First-principles data

Formula & Symmetry & System & Functional & Result \\
\hline
scandium monosilicide (ScSi) & No. 63 & on the lattice of YSi & HSE & DOS within ~0.2 eV of EF 0.460 states/eV per atom; average electron speed at the Fermi level 5.052 10⁵ m/s \\
BiNa₂KBr₆ & No. 146 & +0.8% biaxial strain in the (0001) plane & DFT-LDA & strain-induced change in total energy 0.290 meV/atom; mean in-plane stress (negative in compression) 0.185 GPa \\